First-principles data

| Formula | Space group | Case | Theory | Mean atomic volume [Å³/atom] |
|---|---|---|---|---|
| Si3C2 | Cm | +0.8% biaxial strain in the (001) plane | PBEsol | 11.8 |
| Zr2V2C3Si | Imm2 | - | PBEsol | 12.2 |
| Ba2HFI2 | P-4m2 | +0.8% uniaxial strain along [110] | r2SCAN | 29.3 |
| Nb2PtSi2 | Immm | - | HSE06 | 15.1 |